Computed values

We ran DFT-PBEsol on copper gallium chloride (CuGaCl4) (#65) (at 2 GPa) (remark: doubtful: the gap is so narrow that the bands may be inverted) and found that its average electron effective mass is 0.48 m_e. We ran DFT-PBE on indium gallium aluminum nitride (InGaAl4N6) (#156) and found that its average electron effective mass is 0.27 m_e.